DFT results

a single Ti adatom at a B step (with a triangular microfacet) of Os(0001)
functional: transition-state theory on r²SCAN+rVV10
remark: this method missed its lab check on barriers
k_hop,down per path (T = 25 °C): 0.0029 s⁻¹
k_hop,down per path (T = 100 °C): 3.3 s⁻¹
k_hop,down per path (T = 250 °C): 9900 s⁻¹
k_hop,down per path (T = 400 °C): 840000 s⁻¹